{"compound": "V2GaN", "space_group": "P63/mmc", "system": "-2% uniaxial strain along [0001]", "method": "r2SCAN+rVV10", "density of states within about 0.2 eV of the Fermi energy [states/eV per atom]": 0.691}
{"compound": "BaW6O18", "space_group": "P6mm", "method": "PBEsol", "density of states within about 0.4 eV of the Fermi energy [states/eV per atom]": 0.163}
{"compound": "Li2ZrN2", "space_group": "P-3m1", "system": "+1.5% uniaxial strain along [11-20]", "method": "HSE06@PBE", "calculated VBM–CBM gap [eV]": 2.9}
{"compound": "Ni2AuAg", "space_group": "C2/m", "system": "spins alternating (100) planes", "method": "r2SCAN+rVV10", "remark": "doubtful: it includes the strain energy of another functional's geometry", "total energy relative to the FM-initialised calculation [meV per Ni atom]": 4.20}
{"compound": "ZrHfO4", "space_group": "P4/mmm", "method": "r2SCAN", "remark": "doubtful: it includes the strain energy of another functional's geometry", "formation energy [eV/atom]": -3.8}
{"compound": "AuCu3-type ScGa3", "method": "MACE-MPA-0 (machine-learned potential)", "formation energy [eV/atom]": -0.5}
{"compound": "In2Ga3N5", "space_group": "C2", "method": "GFN1-xTB (tight binding)", "atomic volume [Å³ per atom]": 14}
{"compound": "W3ReS2Se6", "space_group": "Pm", "system": "+1% biaxial strain in the (001) plane", "method": "PBE+D3(BJ)", "atomic volume [Å³ per atom]": 19}
{"compound": "PbSiGe2", "space_group": "P-4m2", "method": "r2SCAN", "lowest zone-centre optic mode frequency (negative when imaginary) [cm^-1]": 67.35}
{"compound": "Ba2PbSn3O9", "space_group": "P4/mmm", "system": "+2% uniaxial strain along [100]", "method": "PBE", "conduction-band effective mass [mₑ]": 0.18}
{"compound": "LuB6", "space_group": "Pm-3m", "method": "revTPSS", "atomic volume [Å³ per atom]": 9}
{"compound": "NbSi4C5", "space_group": "I-4m2", "method": "PET-OMat-S (machine-learned potential)", "remark": "without LO-TO splitting", "maximum zone-center phonon frequency (no LO-TO splitting) [cm^-1]": 842}